Simulation summary

* aqueous reaction SiF3-N(SiH3)2 + F⁻ (Si–N cleavage, SiN_x cluster model), 6 additional explicit H₂O, etchant at 1 mol L⁻¹, alternative pathway (associative) rather than the lowest found: LC-ωPBE-D3(BJ)/SMD//B3LYP-D4 (remark: this method missed its lab check; rough, as a constrained structure stands in for a saddle; ωB97M-V's Si-N barriers are far below those from measured etch rates) activation free energy at 25 °C (largest rise from the reactants or any earlier minimum) 43.4 kJ mol⁻¹
* aqueous oxidation of the Si-Sb bond of SiH2(OH)-SbH2 (a cluster model of antimony-doped silicon) by ClO⁻, extra explicit H2O: 3, etchant: 1 mol/L, mechanism: one-step oxidation: LC-ωPBE-D3(BJ)/SMD//B3LYP-D4 (remark: this method missed its lab check; only the oxidant's O transfer was searched, and its Cl transfer may be much faster) activation free energy at 25 °C (largest rise from the reactants or any earlier minimum) 43.9 kJ mol⁻¹, log10 of the per-bond transition state theory rate in s⁻¹ at 25 °C in 1 M etchant 5.1
* aqueous oxidation of the Si-As bond of SiH2(OH)-AsH2 (a cluster model of arsenic-doped silicon) by H2SO5, 3 extra explicit H2O, preassociated etchant at 1 mol/L, multistep oxidation: ωB97M-V/SMD//B3LYP-D4 (remark: this method missed its lab check; B3LYP-D4 and ωB97M-V disagree, so the saddle may be misplaced) activation free energy at 25 °C (largest rise from the reactants or any earlier minimum) 89.3 kJ mol⁻¹, log10 of the per-bond transition state theory rate in s⁻¹ at 25 °C with 1 M preformed etchant complex -2.9
* the aqueous cleavage of the Ge-Si bond of GeH2(OH)-SiH3 (a cluster model of SiGe) by HF2⁻ with NH4⁺, 3 further explicit waters, etchant at 1 mol/L, its parts already together, direct path with no adduct: ωB97M-V/SMD//B3LYP-D4 (remark: this method missed its lab check; ωB97M-V's barriers for Ge and SiGe are far above those from measured etch rates) activation free energy at 25 °C (largest rise from the reactants or any earlier minimum) 150.4 kJ mol⁻¹, log10 of the per-bond transition state theory rate in s⁻¹ at 25 °C with 1 M preformed etchant complex -13.6
* aqueous oxidation of the Si-P bond of SiH2(OH)-PH2 (a cluster model of phosphorus-doped silicon) by peracetic acid with HF, 3 additional explicit waters, 1 M preassociated etchant, alternative (not the lowest) path, multistep oxidation: PBE0-D3(BJ)/SMD//B3LYP-D4 (remark: this method missed its lab check; the vibrations don't confirm a saddle) activation free energy at 25 °C (largest rise from the reactants or any earlier minimum) 68.2 kJ mol⁻¹
* the aqueous cleavage of the Si-N bond of Si(NHSiH3)2F-NHSiH3 (a cluster model of silicon nitride) by H3PO4 with H3O⁺, 3 further explicit waters, etchant at 1 mol/L, its parts already together, associative path: PBE0-D3(BJ)/SMD//B3LYP-D4 (remark: this method missed its lab check; ωB97M-V's Si-N barriers are far below those from measured etch rates) activation free energy at 25 °C (largest rise from the reactants or any earlier minimum) 30.6 kJ mol⁻¹, log10 of the per-bond transition state theory rate in s⁻¹ at 25 °C with 1 M preformed etchant complex 7.4
* Si-O bond-breaking step in wet etching of Ga silicate by aqueous HF2⁻ (cluster model SiF3-OGa(OH)2(H2O)), 3 extra explicit H2O, [etchant] = 1 M, associative pathway: ωB97M-V/SMD//B3LYP-D4 (remark: this method missed its lab check; the metal has fewer neighbors than in many solids, so may react far more easily than its film; the metal may hold too few waters; forms with a further bridge, which can be much lower, were left out) activation free energy at 25 °C (largest rise from the reactants or any earlier minimum) 49.0 kJ mol⁻¹, log10 of the per-bond transition state theory rate in s⁻¹ at 25 °C in 1 M etchant 4.2
* the aqueous cleavage of the Si-Ge bond of SiH2F-GeH3 (a cluster model of SiGe) by F⁻, 3 further explicit waters, etchant at 1 mol/L, associative path: ωB97M-V/C-PCM//B3LYP-D4 (remark: this method missed its lab check; ωB97M-V's barriers for Ge and SiGe are far above those from measured etch rates) activation free energy at 25 °C (largest rise from the reactants or any earlier minimum) 37.4 kJ mol⁻¹, log10 of the per-bond transition state theory rate in s⁻¹ at 25 °C in 1 M etchant 6.2
* aqueous Ga(OH)F(H2O)-NHGa(OH)2(H2O) + HF2⁻ reaction (Ga–N cleavage, GaN cluster model), +3 explicit H₂O, c(etchant) = 1 mol/L, metal first coordinates the entering group, alternative to the most favorable path found: LC-ωPBE-D3(BJ)/SMD//B3LYP-D4 (remark: this method missed its lab check; the metal has fewer neighbors than in many solids, so may react far more easily than its film; the metal may hold too few waters; ωB97M-V's barriers on metals are below measured ones; forms with a further bridge, which can be much lower, were left out) activation free energy at 25 °C (largest rise from the reactants or any earlier minimum) 67.0 kJ mol⁻¹
* the aqueous cleavage of the Ge-O bond of Ge(OH)F2-OSiH3 (a cluster model of SiGe's oxide) by water, 3 further explicit waters, in pure water, associative path: ωB97M-V/SMD//B3LYP-D4 (remark: this method missed its lab check) overall free-energy barrier ΔG‡ (25 °C, largest climb from the reactants or any earlier minimum, even an off-pathway one) 26.1 kJ mol⁻¹, common logarithm of the transition-state theory (TST) rate per bond per second in pure water at 25 °C 8.2
* rupture of the B-O bond between BF3 and OSiH3 in the monoanionic borosilicate glass cluster by H2O in water, 3 further explicit waters, in pure water, an alternative to the lowest path found, dissociative path: PBE0-D3(BJ)/SMD//B3LYP-D4 (remark: this method missed its lab check; rough, as a constrained structure stands in for a saddle) activation free energy at 25 °C (largest rise from the reactants or any earlier minimum) 162.1 kJ mol⁻¹
* aqueous Sn(OH)-OSnOH + OH⁻ reaction (Sn–O cleavage, SnO cluster model), explicit solvation by 3 extra waters, 1 molar etchant, hydrolytic mechanism: LC-ωPBE-D3(BJ)/SMD//B3LYP-D4 (remark: this method missed its lab check; rough, as its top isn't a saddle; the metal has fewer neighbors than in many solids, so may react far more easily than its film; the metal may hold too few waters; ωB97M-V's barriers on metals are below measured ones; forms with a further bridge, which can be much lower, were left out) activation free energy at 25 °C (largest rise from the reactants or any earlier minimum) 29.2 kJ mol⁻¹, log10 of the per-bond transition state theory rate in s⁻¹ at 25 °C in 1 M etchant 7.7
* aqueous silicon–hydrogen bond oxidation in the SiH(SiH3)2–H cluster model of Si with H2O2 as the oxidizer, cluster-continuum, 1 added explicit waters, etchant at 1 M, stepwise oxidative path: r2SCAN-D4/SMD//B3LYP-D4 (remark: this method missed its lab check) activation free energy at 25 °C (largest rise from the reactants or any earlier minimum) 135.6 kJ mol⁻¹, log10 of the per-bond transition state theory rate in s⁻¹ at 25 °C in 1 M etchant -11.0
* water attack on cluster-modeled SiO2 (Si(OH)2F-OSiH3) with Si-O bond rupture in aqueous solution, in water alone, 1 additional explicit solvent water, associative mechanism: ωB97M-V/C-PCM//B3LYP-D4 (remark: this method missed its lab check) activation free energy at 25 °C (largest rise from the reactants or any earlier minimum) 86.7 kJ mol⁻¹, common logarithm of the transition-state theory (TST) rate per bond per second in pure water at 25 °C -2.4
* Si-O bond breaking by H2PO4⁻ in the water-solvated Si(OSiH3)(CH3)2-OSiH3 cluster model of a low-permittivity organosilicate, 3 extra explicit H2O, [etchant] = 1 M, associative pathway: ωB97M-V/SMD//B3LYP-D4 (remark: this method missed its lab check) activation free energy at 25 °C (largest rise from the reactants or any earlier minimum) 86.7 kJ mol⁻¹, log10 of the per-bond transition state theory rate in s⁻¹ at 25 °C in 1 M etchant -2.4, log10 of the bimolecular Eyring rate constant per bond (L mol⁻¹ s⁻¹, 25 °C, dilute limit) -2.4
* aqueous oxidation of the Si-H bond of SiH(CH3)2-H (a cluster model of hydrogen-rich SiC or SiCO) by H2O2, alternative path (not the lowest found) via multi-step oxidation, 3 extra explicit waters, 1 M etchant: LC-ωPBE-D3(BJ)/SMD//B3LYP-D4 (remark: this method missed its lab check) activation free energy at 25 °C (largest rise from the reactants or any earlier minimum) 169.7 kJ mol⁻¹
* Si–N bond-breaking reaction between H3PO4 and Si(NH2)2(OH)-NHSiH3 (silicon nitride in the cluster approximation) under aqueous conditions, 4 extra explicit H2O, [etchant] = 1 M, associative pathway: PBE0-D3(BJ)/SMD//B3LYP-D4 (remark: this method missed its lab check; probably overstates the barrier, as another protonated group would leave first; ωB97M-V's Si-N barriers are far below those from measured etch rates) activation free energy at 25 °C (largest rise from the reactants or any earlier minimum) 35.8 kJ mol⁻¹, log10 of the per-bond transition state theory rate in s⁻¹ at 25 °C in 1 M etchant 6.5
* the aqueous cleavage of the Ti-N bond of Ti(OH)3-NH2 (a cluster model of the oxidised surface of a nitride of Ti) by HO2⁻ (keeping its O-O bond), 3 further explicit waters, etchant at 1 mol/L, a path on which the metal first binds the new group: LC-ωPBE-D3(BJ)/SMD//B3LYP-D4 (remark: this method missed its lab check; the metal has fewer neighbors than in many solids, so may react far more easily than its film; the metal may hold too few waters; ωB97M-V's barriers on metals are below measured ones) activation free energy at 25 °C (largest rise from the reactants or any earlier minimum) 24.1 kJ mol⁻¹, log10 of the per-bond transition state theory rate in s⁻¹ at 25 °C in 1 M etchant 8.6
* oxidative attack of aqueous HO2⁻ on the Si–Ge bond of the Si(OH)2F–GeH3 cluster model of SiGe, reactants plus 3 explicit H2O, etchant conc. 1 M, multistep oxidative route: ωB97M-V/C-PCM//B3LYP-D4 (remark: this method missed its lab check; the vibrations don't confirm a saddle; ωB97M-V's barriers for Ge and SiGe are far above those from measured etch rates) activation free energy at 25 °C (largest rise from the reactants or any earlier minimum) 34.1 kJ mol⁻¹, log10 of the per-bond transition state theory rate in s⁻¹ at 25 °C in 1 M etchant 6.8